Computed values

In the lab, Co (β (HCP), P63/mmc) shows a mean surface energy of 2.1 J/m². When the (0001) surface of hcp Co [P63/mmc] (13.9 Å film) is calculated with SevenNet-0 (machine-learned potential), the surface energy is 1.84 J/m².
We ran DFT-PBEsol on the (110) face of WSiO₄ [#109] (4.3 Å film) and found that its surface energy is 0.92 J/m².
When the (001) face of MoO₂ [#227] (4.1 Å film) is calculated with BLYP, the surface energy is 0.24 J/m².
We ran PET-OMat-S (machine-learned potential) on the (110) surface of zinc-blende InSb [F-43m] (6.9 Å film) and found that its surface energy is 0.36 J/m².
When the (001) surface of CoIr2 [C2/c] (8.6 Å film) is calculated with DFT-r2SCAN (remark: doubtful: it includes the strain energy of another functional's geometry), the surface energy is 2.18 J/m².
When the (10-10) surface of wurtzite AlN [P63mc] (16.2 Å film) is calculated with MEAM (force field), the surface energy is 1.61 J/m².
We ran SevenNet-l3i5 (machine-learned potential) on the (110) face of NiMg [#221] (8.5 Å film) and found that its surface energy is 1.01 J/m².
We ran DFT-PBE on the (001) face of α-cristobalite GeO₂ [#92] (11.0 Å film) and found that its surface energy is 1.36 J/m².
When the (101̄0) face of wurtzite CdSe [#186] (18.6 Å film) is calculated with PBEsol+D3(BJ) (remark: doubtful: it includes the strain energy of another functional's geometry), the surface energy is 0.51 J/m².
When the (010) surface of ZrTiSi2 [P21/m] (7.4 Å film) is calculated with DFT (LDA) (remark: doubtful: it includes the strain energy of another functional's geometry), the surface energy is 2.18 J/m².
We ran DFT-PBE on the (110) face of chalcopyrite AgInS₂ (8.2 Å film) (remark: doubtful: it includes the strain energy of another functional's geometry) and found that its surface energy is 0.33 J/m².
When the (010) face of TlVO₃ [#57] (5.5 Å film) is calculated with DFT-PBEsol, the surface energy is 0.21 J/m².